Formula & Method & Distance to the nearest Ag atom (at its lowest site) [Å] & Height above the clean surface's outermost atom (at its lowest site) [Å] & Bader charge (at its lowest site) [e] & Magnitude of its Hirshfeld spin moment (at its lowest site) [μB] & Energy in the hcp hollow less that in the fcc hollow [eV] \\
\hline
a single Ge adatom on Ag(111) & r²SCAN+rVV10 & 2.55 & 1.88 & 0.18 & 0.00 & 0.058 \\